DFT results

Q: What does PBEsol on HSE06 geometries give for a complex of Sb at a substitutional site and C in an interstitial position in Si (charge +2, spin 1/2, about Cs symmetry, nucleus: Si with 1 C at 1.82 Å, 2 Si at 2.33 Å and 1 Sb at 2.68 Å, 1.82 Å from the atom with the most spin) (remark: another electronic state than HSE06's; the isotropic part lacks core polarization)?
A: The ²⁹Si Fermi contact term is 8.01 MHz and the ²⁹Si anisotropic hyperfine parameter b (with A∥ = a + 2b) is 0.54 MHz.